Calculated properties

Within rVV10, SnTe2Zn (R3m) (under 1 GPa) is found to have a lowest optical phonon at the zone centre (negative if imaginary) of 29.98 cm⁻¹. In4NAs3 (R3m) (-1.6% biaxial strain in the (0001) plane) was studied in PET-OMat-S (machine-learned potential), where its lowest optical phonon at the zone centre (negative if imaginary) equals 32.78 cm⁻¹.